Simulation summary

Task: estimate the DFT (PBEsol) result for ordered Mg$_{0.4}$Zn$_{0.6}$O in #44 (+3.6% equibiaxial strain in (010)).
Answer: volume 12.4 Å³/atom

Q: What does r2SCAN meta-GGA give for C1 N5 Nb5 Ta1 in #156?
A: The formation energy is -1.03 eV/atom.